First-principles data

HSE06 hybrid DFT run on Ag₃CuSe₂ (#155), under biaxial strain of -1.5% in the (112̄0) plane, other dimensions fixed finished: calculated energy band gap = 0.47 eV
SCAN run on ordered Ba₀.₅Sr₀.₅Te (#123) finished: heat of formation = -1.98 eV atom⁻¹
DFT-LDA run on CoTaTiW (#216) finished: cell volume per atom = 14.3 Å³ per atom
HSE12 run on C₈H₁₈N₂Te₄ (#12), -1.5% (100) biaxial strain finished: m_e* = 1.22 mₑ